## AlBi12NaTe21 (P3), (0001)-oriented surface
r2SCAN+rVV10 results
γ_surf: 0.14 J m-2

## BrLa4PSc4Se10 (P1)
r²SCAN results
formation energy per atom: -2.10 eV per atom

## AlHg2LiO4 (Pma2)
HSE results
calculated band gap: 3.12 eV

## AlAuS4Zn2 (R-3m), (11-20)-oriented surface
r²SCAN results
ionisation energy: 6.09 eV